Simulation summary

Compound	Space group	Functional	Conduction-band effective mass [mₑ]
La4Ti3O12	R-3	r2SCAN	3.40
BiSr3P	Pm-3m, #221	r2SCAN+rVV10	0.07
C18H17BrN2O2	P21, #4	r2SCAN+rVV10	8.40
CrSc2Tl3Se6	C2/m, #12	r2SCAN+rVV10	2.30
LiAgPdCl6	P42nm	r2SCAN	0.84
FeMgTlCl5	C2/c, #15	r2SCAN+U+rVV10	42.00
CrRb3Cl6	R-3c, #167	r2SCAN+U+rVV10	10.00
BiCuCr2O8	I-4m2	r2SCAN+U	1.60
BeNa2B2O5	C2/c, #15	r2SCAN	0.56
NbCdLaBaO6	P1, #1	r2SCAN	1.90
C7H3Cl2NO4	P-1	r2SCAN+rVV10	4.20
PuMnAgO6	P-31c, #163	r2SCAN	10.00